Computed values

HgS3Se2Zn4 (Imm2, #44), (100) in-plane biaxial strain of +1.2%; hybrid DFT (HSE06); cell length a 3.937 Å; unit-cell parameter b 4.021 Å; c-axis lattice parameter 28.65 Å; D_calc 5.245 g/cc; mean nearest-neighbour distance 2.423 Å; shortest Zn nearest-neighbour distance 2.371 Å
Cu2HgPbSe2Te2 (C2, #5); DFT-PBEsol; E_form -0.12 eV/atom
PtPdGeSi (Pm), -1% uniaxial strain along [001]; DFT (r2SCAN); near-Fermi-level density of states (DOS, window half-width ≈ 0.2 eV) 0.240 states/eV per atom; energy difference ΔE with respect to the unstrained lattice 0.673 meV/atom; axial stress under uniaxial loading (tensile positive) -1.528 GPa
PbSnMgTe3 (C2/m), C2 order with 57% unlike pairs; DFT-PBEsol (remark: doubtful); electron effective mass 0.23 m0
Co4Sc2TiZr (P4/mmm, #123); MACE-MPA-0 (machine-learned potential); polycrystalline shear modulus in the Voigt-Reuss-Hill approximation 51.14 GPa; polycrystalline Young's modulus (Hill) 136.5 GPa; C11 200.2 GPa; C12 109.7 GPa; C13 99.48 GPa; C33 216.1 GPa
H8N2Pb4S2 (C2/c, #15), in the Sn4H8N2S2 lattice; hybrid DFT (HSE06); calculated band gap Eg 2.32 eV
MgLa2Li3Al4 (P-4m2), on the lattice of MgLa2Zn3Al4; DFT (r2SCAN); mean nearest-neighbour distance 2.719 Å; mean distance between the Li site and its first-shell neighbors 2.596 Å
Cu2S4SiSr (P-42c, #112), under 6 GPa pressure; DFT-PBEsol; calculated band gap Eg 0.93 eV [experimental value: Cu2S4SiSr (trigonal) at ambient pressure: band gap = 3.04 eV]
Li2CaPbCl6 (R3), -3% uniaxial strain along [0001]; hybrid DFT (HSE06); electron effective mass 1.03 m0
C6H3Cl3 (C2/c, #15); TASK; calculated minimum direct energy gap 4.627 eV
F5Na (I41/amd, #141); optB88-vdW; electron effective mass 0.42 m0
TaRe2Se4Te2 (P3m1); MACE-MPA-0 (machine-learned potential) (remark: doubtful: it includes the strain energy of another functional's geometry); E_form -0.16 eV/atom